DFT results

With PBE0-D3(BJ)//ωB97X-D3(BJ), we obtain for the gas-phase dissociative electron attachment e⁻ + SnMe3(NEt2) → SnMe3⁻ + NEt2 (remark: not checked against measurements) a 0 K thermochemical threshold energy of 1.06 eV.
Calculations on a single Mo adatom on a coherently strained Ru bilayer on a substrate of Cu(111) with RPBE (remark: the same calculation in r2SCAN+rVV10 missed its lab check on metal adatoms; the adatom is partly embedded, or the surface buckles under it; probably depends on the cell's size; the added element's arrangement is assumed) yield an adatom adsorption energy, E_ads = E(slab+atom) − E(slab) − E(atom) of -4.773 eV.
With DD-RSH-CAM, we obtain for an interstitial copper atom in hafnium dioxide [Pca2₁] (remark: this charge state isn't settled) a shortest Cu–O bond length, q = -3 of 2.00 Å.
Calculations on Si migration by the interstitial mechanism in alpha-Al2O3 [R-3c] (path: the lowest for long-range travel, charge +4) with DFT-r2SCAN (remark: depends on the cell's size; a rival form or path lies close; not checked against measurements) yield an activation volume for migration (positive when the barrier increases with pressure) of 5.9 Å3, a rate of change of the diffusion barrier with equibiaxial tensile strain in the (001) plane of -58 meV/%, a min. dE_m/dε over orientations (uniaxial stress ∥ [100], tensile ε > 0) of -87 meV/% and a max. dE_m/dε over orientations (uniaxial stress ∥ [100], tensile ε > 0) of 21 meV/%.
With rev-vdW-DF2, we obtain for Co/Si-terminated CoSi₂(110) with one Si atom in the outermost plane replaced by Mo (Mo displaced from the lattice site after relaxation) a vertical offset of Mo above the highest atoms of the clean substrate of 0.07 Å, a Mo displacement from the ideal lattice site of 2.31 Å, a Mo–Si NN distance of 2.42 Å, a Mo–Co NN distance of 2.67 Å, a QTAIM charge of Mo of 0.26 e and a max. host atom displacement of 0.25 Å.
With r2SCAN+rVV10, we obtain for the etch step (*O)3Si(OH) + HCl(g) → (*O)2SiCl(OH) + *OH (HCl breaking the Si-O back bond) on α-cristobalite SiO2(101) with 4.9 single silanols per nm² (1.63 nm² cell) a zero-point correction to the activation barrier from the adsorbed state of 0.08 eV, a ZPVE correction to the saddle-point energy relative to isolated reactants of 0.15 eV, a ΔZPE_ads (before reaction) of 0.06 eV and a ZPE correction to the reaction energy (separated reactants → product) of 0.15 eV.
Calculations on the reaction Al-N + NH3 → Al-NH2 + H-N of one molecule with one Al-N bond in a-AlN (at one 1.86 Å bond picked for a low transition state, with the attacked Al bonded to 4 N, and the leaving N to 4 Al at angles of 86°, 107° and 162° to the bond, at the transition state) with r2SCAN+rVV10 (remark: a learned potential made the glass; other bonds change too; the attacked bond doesn't fully break) yield an imaginary frequency ωi of the unstable mode in an otherwise rigid glass of 609 cm^-1, a r(Al_attacked–N_leaving) of 1.95 Å, an Al–N distance (attacked atom to the molecule's N) of 2.50 Å, an interatomic distance between the reacting molecule's N and the migrating H of 1.30 Å and a distance of the transferred hydrogen atom from the leaving nitrogen atom of 1.24 Å.
With scalar-relativistic r2SCAN, we obtain for an isolated neutral Te–Re atom pair (unrestricted formalism, lowest electronic state obtained) a S² expectation value at an internuclear distance of 1.5 Å of 0.76, a S² expectation value at an internuclear distance of 1.6 Å of 0.76, a S² expectation value at an internuclear distance of 1.8 Å of 0.76, a S² expectation value at an internuclear distance of 2 Å of 8.78, a S² expectation value at an internuclear distance of 2.2 Å of 8.79 and a S² expectation value at an internuclear distance of 2.4 Å of 8.81.